DFT results

DFT (LDA) run on Ag4GeSb3Te8 [R-3m] finished: N(E) within ~0.4 eV of EF = 0.330 states/eV per atom, G_Hill = 26.88 GPa, aggregate Young's modulus Y (VRH) = 71.06 GPa, elastic tensor component C11 = 103.5 GPa, elastic tensor component C12 = 42.60 GPa, elastic tensor component C13 = 55.28 GPa
DFT-PBEsol run on FeZn [P4/mmm], (101) surface, 10.5 Å film finished: average nearest-neighbour interatomic distance = 2.469 angstrom, film thickness (nucleus to nucleus) = 8.681 angstrom, shortest interatomic distance d_min = 2.384 angstrom
DFT-r2SCAN run on Sr3Ca4Zn [P4/mmm] finished: formation enthalpy = -0.03 eV atom⁻¹
SCAN+rVV10 run on AsFrO6Te [P312], neutral Li at an interstitial site (Li_i), 27-site supercell, all Δμ = 0 relative to the elemental phases (remark: doubtful: it includes the strain energy of another functional's geometry) finished: ΔEf = 0.78 eV
PET-MAD-S 1.6 (machine-learned potential) run on GeHf4N2P [P-6m2] finished: bulk modulus B0 = 183 GPa
DFT-r2SCAN run on C6Hf4NbTi [P3m1], substitutional Zr impurity at the Hf site (Zr_Hf) (site 1 of 4), 1 in every 16 substituted finished: N(E) within ~0.4 eV of EF = 0.189 states/eV per atom
r²SCAN+SOC run on TiPtCuAl [F-43m], neutral Ti-on-Pt antisite, 32-atom cell finished: N(E) within ~0.4 eV of EF = 0.615 states/eV per atom
PBEsol+D3 run on BiSTe(010) surface [C2/m], 8.5 Å thick (remark: doubtful: it includes the strain energy of another functional's geometry) finished: surface energy per unit area = 0.62 J m-2
DFT-PBEsol run on Al2CoCuRu2(110) surface [P4/mmm], 6.1 Å thick finished: average nearest-neighbour interatomic distance = 2.478 angstrom, film thickness (nucleus to nucleus) = 4.289 angstrom, shortest interatomic distance d_min = 2.414 angstrom
r²SCAN+SOC run on C4MoTaZr2 [P1], neutral Ta antisite on the Mo site (Ta_Mo), cell size N_atoms = 32 finished: N(E) within ~0.4 eV of EF = 0.321 states/eV per atom
DFT-PBEsol run on CoFe2Ge [F-43m], substitutional Ru impurity at the Ge site (Ru_Ge), 1 in every 8 substituted (remark: doubtful) finished: total spin moment per cell = 42.56 μB
DFT-r2SCAN run on Mn2S6Ti, neutral S vacancy defect (Vac_S) (next to 2 Mn and 1 Ti) in a sheet, 27-site supercell, all Δμ = 0 relative to the elemental phases finished: ΔEf = 1.35 eV